Within LDA, ZrICl in P-1 is found to have a hole mass (harmonic mean over directions) of 0.923 m_e. Within r2SCAN+D3(BJ), AgS2TaO7 in Cmcm is found to have a hole mass (harmonic mean over directions) of 3.731 m_e. Within LAK, C14H16N2Se6 in P-1 (at 4 GPa) is found to have a hole mass (harmonic mean over directions) of 1.837 m_e. Pb4Zr3O10 in I4/mmm was studied in r2SCAN, where its hole mass (harmonic mean over directions) equals 0.634 m_e and its median energy of the optical transitions equals 6.212 eV. Within MGGAC, Pb3S2Te in P63mc is found to have a hole mass (harmonic mean over directions) of 0.535 m_e. RbFeF6 in R-3 was studied in vdW-DF-cx (remark: doubtful), where its hole mass (harmonic mean over directions) equals 4.481 m_e. CdGa2SiAs4 in I-42m was studied in r2SCAN, where its hole mass (harmonic mean over directions) equals 0.126 m_e, its shear modulus (Hill average) equals 40.93 GPa, its Young's modulus (Hill average) equals 102.7 GPa, its elastic constant C11 equals 108.8 GPa and its elastic constant C12 equals 49.65 GPa. Within r2SCAN+D3(BJ), HfPt2Se3Te3 in P31m is found to have a hole mass (harmonic mean over directions) of 0.770 m_e. Within r2SCAN, CdHgS2 in Pna21 (+0.75% biaxial strain in the (001) plane) is found to have a hole mass (harmonic mean over directions) of 0.249 m_e, an energy relative to the unstrained cell of 0.819 meV/atom and a mean in-plane stress, positive in tension of 0.681 GPa. Within r2SCAN, Cu2ZnZrSSe3 in P1 is found to have a hole mass (harmonic mean over directions) of 0.678 m_e. Within TM, ordered Mg0.25Zn0.5Hg0.25Se in I-4 is found to have a hole mass (harmonic mean over directions) of 0.266 m_e. orpiment (arsenic(III) sulfide) (+1% biaxial strain in the (010) plane) was studied in rev-vdW-DF2, where its hole mass (harmonic mean over directions) equals 0.806 m_e, its energy relative to the unstrained cell equals 1.100 meV/atom and its mean in-plane stress, positive in tension equals 0.825 GPa. Within HSE06, Li2BaSiO4 (lithium barium orthosilicate) in I-42m (+2% biaxial strain in the (100) plane) (remark: doubtful) is found to have a hole mass (harmonic mean over directions) of 1.229 m_e. Within rev-vdW-DF2, C2As2F12N2Te4 in P21/c (remark: doubtful) is found to have a hole mass (harmonic mean over directions) of 4.122 m_e. Within r2SCAN+D3(BJ), Ga2Te2ClBr in Cm is found to have a hole mass (harmonic mean over directions) of 0.512 m_e. Within LDA, C14H12N2O4 in P-1 (at 3 GPa) is found to have a hole mass (harmonic mean over directions) of 3.850 m_e. Within revTPSS, HfSiGe2O8 in C2/m is found to have a hole mass (harmonic mean over directions) of 1.524 m_e. Within r2SCAN, Ag2CdGeS3Se in Cm (remark: doubtful: two programs disagree under PBEsol) is found to have a hole mass (harmonic mean over directions) of 0.369 m_e. Within HSE06+D3(BJ), C18H14O2S2 in P-1 (remark: doubtful) is found to have a hole mass (harmonic mean over directions) of 1.520 m_e. C4H5N3O2 in P1 was studied in rVV10, where its hole mass (harmonic mean over directions) equals 1.537 m_e. Within LDA, CuAu-ordered InGaP2 in P-4m2 (+2.4% biaxial strain in the (001) plane, other dimensions held) is found to have a hole mass (harmonic mean over directions) of 0.111 m_e. Within GLLB-SC, SrBi2O6 in P-31m (at 7.5 GPa) is found to have a hole mass (harmonic mean over directions) of 4.122 m_e. Within r2SCAN, ordered Zn0.5Hg0.5S in P3m1 (at 2 GPa) is found to have a hole mass (harmonic mean over directions) of 0.311 m_e. Fr3CuAg2P2 in C2/m was studied in r2SCAN, where its hole mass (harmonic mean over directions) equals 0.887 m_e.